{"formula": "Ti₄NiP", "sg": "P4/mcc, no. 124", "case": "+1.5% biaxial strain parallel to (100)", "xc": "GGA-PBEsol", "remark": "doubtful", "ε_zz (z normal to the (100) plane) [%]": -1.577}
{"formula": "SrCu₂B₂O₆", "sg": "I4/mcm, no. 140", "case": "+2% biaxial strain parallel to (100)", "xc": "GGA-PBE", "remark": "not the ground state; doubtful", "ε_zz (z normal to the (100) plane) [%]": -1.012}
{"formula": "L10 NiCu", "sg": "P4/mmm", "case": "+1.5% biaxial strain in the (100) plane", "xc": "GGA-PBE", "remark": "doubtful", "ε_zz (z normal to the (100) plane) [%]": -1.170}